Q: What does DFT-r2SCAN give for Zr<sub>4</sub>Hf<sub>4</sub>ThCsN<sub>10</sub> (space group P-3m1)?
A: The ΔH<sub>f</sub> is -1.7 eV/atom.